| formula | space group | system | method | result | measured |
|---|---|---|---|---|---|
| t-zirconia(100) surface | - | 7.2-Å-thick slab | MACE-MPA-0+D3(BJ) (machine-learned potential) | surface energy 1.22 J/m2 | ZrO2 (tetragonal, P42/nmc): mean surface energy = 0.9 J/m² (powder, nanostructure, surface enthalpy, nanocrystalline, area from XRD crystallite size, oxide melt solution calorimetry) |
| ordered CdSe0.5S0.5(100) surface | Pmn21 | 8.6-Å-thick slab | PBE | ionization potential 5.87 eV | - |
| ThGe2 (thorium digermanide) | Cmmm | (100) surface, 4.0-Å-thick slab | r2SCAN | mean distance to the nearest neighbour 2.713 Å; distance between the film's outermost nuclei 4.456 Å; shortest distance between two atoms 2.477 Å | - |
| PbCdSSe(11-20) surface | R3m | 6.3-Å-thick slab | PBEsol | electron affinity 3.80 eV | - |